Simulation summary

Compound, Space group, System, Method, Remark, Average DOS within approximately ±0.4 eV of the Fermi level [states/eV per atom]
4Ha-NbSe2, -, -, HISS, -, 0.613
Ti3VRu8Ni4, I4/mmm, -, vdW-DF2, -, 0.938
β-LaYbS3, -, "Sr on the La site, 1 of 6 replaced", r2SCAN, doubtful, 2.460
CsIn3 intermetallic, "F222, No. 22", "Ga on the In site (6-fold site), 1 of 18 replaced", PBEsol, -, 0.226
Heusler FeCo2Ge, -, -, r2SCAN+SOC, "doubtful: the average over energy may be far from the value at the Fermi level itself, and can even change the other way", 0.265
Sc2AgAl2 intermetallic, "P4/mbm, No. 127", "Cd on the Ag site, 1 of 6 replaced", HSEsol, -, 0.501
Ti6C3N2, "C2/m, No. 12", "Cl on the C site (site 1 of 2), 1 of 9 replaced", HSE06, -, 0.274
La3Rh2AgIn3 intermetallic, "P31m, No. 157", "neutral Rh-on-La antisite, supercell of 27 atoms", HSE06, "doubtful: the average over energy may be far from the value at the Fermi level itself, and can even change the other way", 0.486